Calculated properties

At the DFT-r2SCAN level, the Ca-Np-Al compound CaNpAl4 in #216 shows a theoretical density of 5.12 g cm⁻³ and a cohesive energy of the solid of 3.81 eV/atom.

According to DFT-PBE, CeBe2C2 in Fddd has a theoretical density of 5.93 g cm⁻³, a decomposition energy ΔEd (compound minus competing phases) of 92 meV atom⁻¹, a cohesive energy of the solid of 5.65 eV/atom and a density of states at the Fermi level of 0.51 per eV per atom.

At the r2SCAN+rVV10 level, the thallium magnesium chloride TlMgCl3 in #62 shows a theoretical density of 4.62 g cm⁻³, a decomposition energy ΔEd (compound minus competing phases) of 11 meV atom⁻¹ and a cohesive energy of the solid of 3.46 eV/atom.

According to DFT-r2SCAN, the Mg-Mn-Ga compound MgMnGa in #11 has a theoretical density of 4.80 g cm⁻³, a decomposition energy ΔEd (compound minus competing phases) of 17 meV atom⁻¹, a cohesive energy of the solid of 2.75 eV/atom and a density of states at the Fermi level of 0.29 per eV per atom.

According to r2SCAN+rVV10, the thallium mercury oxide Tl2HgO2 in #12 has a theoretical density of 9.90 g cm⁻³, a decomposition energy ΔEd (compound minus competing phases) of -9 meV atom⁻¹ and a cohesive energy of the solid of 2.85 eV/atom.

According to DFT-r2SCAN, the Zr-Be-Zn compound Zr3Be5Zn in #155 has a theoretical density of 4.98 g cm⁻³, a cohesive energy of the solid of 4.37 eV/atom and a density of states at the Fermi level of 0.573 per eV per atom.

At the DFT-r2SCAN level, La2Co2Cl in P-6m2 shows a theoretical density of 6.15 g cm⁻³.

At the DFT-PBEsol level, Cd3SnAs2Te2 in Pmc21 shows a theoretical density of 5.66 g cm⁻³ and a density of states at the Fermi level of 0.01 per eV per atom.

At the DFT-r2SCAN level, the lithium strontium magnesium arsenide LiSr3MgAs3 in #6 shows a theoretical density of 3.95 g cm⁻³, a decomposition energy ΔEd (compound minus competing phases) of 36 meV atom⁻¹ and a cohesive energy of the solid of 3.38 eV/atom.

At the DFT-PBE level, BaGeTeO6 in P312 shows a theoretical density of 5.27 g cm⁻³ and a cohesive energy of the solid of 4.74 eV/atom.

At the DFT-r2SCAN level, rock-salt MgS in Fm-3m shows a theoretical density of 2.66 g cm⁻³, a decomposition energy ΔEd (compound minus competing phases) of -842 meV atom⁻¹ and a cohesive energy of the solid of 4.01 eV/atom. When MgS (Fm-3m) is measured, the density is 2.68 g/cm³ (cubic, theoretical density) and the cohesive energy is 185 kcal/mol (298 K).

At the DFT-r2SCAN level, Al8 C3 N4 in #166 shows a theoretical density of 3.10 g cm⁻³, a decomposition energy ΔEd (compound minus competing phases) of 115 meV atom⁻¹, a cohesive energy of the solid of 5.57 eV/atom and a density of states at the Fermi level of 0.092 per eV per atom. In the lab, it shows a density of 3.05 g/cm³.

According to DFT-r2SCAN, LuThFe4 in F-43m has a theoretical density of 10.61 g cm⁻³, a decomposition energy ΔEd (compound minus competing phases) of 73 meV atom⁻¹, a cohesive energy of the solid of 4.81 eV/atom and a density of states at the Fermi level of 0.97 per eV per atom.

According to DFT-r2SCAN, the lanthanum cobalt oxide LaCoO3 in #2 has a theoretical density of 7.18 g cm⁻³ and a cohesive energy of the solid of 5.99 eV/atom. Experiment gives LaCoO3 (R-3c) a density of 7280 kg/m³, or 7.28 g/cm³ (298 K, from lattice constants).

According to DFT-r2SCAN, Ruddlesden-Popper K3Cu2F7 has a theoretical density of 3.68 g cm⁻³, a decomposition energy ΔEd (compound minus competing phases) of 20 meV atom⁻¹, a cohesive energy of the solid of 3.84 eV/atom and a density of states at the Fermi level of 0.16 per eV per atom.

At the DFT-r2SCAN level, half-Heusler LiAlGe shows a theoretical density of 3.33 g cm⁻³, a decomposition energy ΔEd (compound minus competing phases) of -157 meV atom⁻¹ and a cohesive energy of the solid of 3.37 eV/atom.